r2SCAN+rVV10 run on PI3 (space group P63cm) finished: net spin moment = 0.00 Bohr magnetons per atom
r2SCAN run on Na5O16PrW4 (space group P2/m) (remark: 4f moments left out) finished: net spin moment = 0.00 Bohr magnetons per atom
r2SCAN run on GaPd (space group Pm-3m) finished: net spin moment = 0.00 Bohr magnetons per atom
r2SCAN run on YBeAlSi2 (space group P3m1) finished: net spin moment = 0.00 Bohr magnetons per atom
r2SCAN run on Sc2ZrB4S (space group P-6m2) finished: net spin moment = 0.00 Bohr magnetons per atom
PBEsol run on TeO2 (space group C2/c) finished: net spin moment = 0.00 Bohr magnetons per atom
HSE06+D3 run on Ba2H3NO5 (space group Amm2) finished: net spin moment = 0.00 Bohr magnetons per atom
r2SCAN run on L10 TiGa (space group P4/mmm) finished: net spin moment = 0.00 Bohr magnetons per atom
r2SCAN+rVV10 run on As4S2SbTl (space group Pc) finished: net spin moment = 0.00 Bohr magnetons per atom
r2SCAN run on BGe3Nb2Zr3 (space group P-1) finished: net spin moment = 0.00 Bohr magnetons per atom
r2SCAN run on Li3AlAs2 (space group Ibam) finished: net spin moment = 0.00 Bohr magnetons per atom
PBEsol run on BiKO2 (space group C2/c) finished: net spin moment = 0.00 Bohr magnetons per atom
r2SCAN run on GaKSi (space group P6_3/mmc) finished: net spin moment = 0.00 Bohr magnetons per atom
r2SCAN+rVV10 run on BaGaO7YZn3 (space group P6_3mc) finished: net spin moment = 0.00 Bohr magnetons per atom
HSE06 run on BeCu2Se4Si (space group I-4) finished: net spin moment = 0.00 Bohr magnetons per atom
r2SCAN+rVV10 run on Hg3SbF6 (space group P-31m) finished: net spin moment = 0.00 Bohr magnetons per atom
r2SCAN run on NaPPb (space group P6_3mc) finished: net spin moment = 0.00 Bohr magnetons per atom
HSE06+D3 run on Cl3CrCs (space group I4/mcm) finished: net spin moment = 0.00 Bohr magnetons per atom
r2SCAN run on AuInZr6 (space group Fm-3m) finished: net spin moment = 0.00 Bohr magnetons per atom
r2SCAN+rVV10 run on S4ScTa (space group P2/m) finished: net spin moment = 0.00 Bohr magnetons per atom
r2SCAN run on MgScZr2 (space group P4mm) finished: net spin moment = 0.00 Bohr magnetons per atom
r2SCAN+D4 run on H8N2Te (space group Fm-3m) finished: net spin moment = 0.00 Bohr magnetons per atom
r2SCAN run on Ru2InGa3 (space group C2) finished: net spin moment = 0.00 Bohr magnetons per atom
r2SCAN+rVV10 run on B2O9Si2Zn2 (space group P2_1) finished: net spin moment = 0.00 Bohr magnetons per atom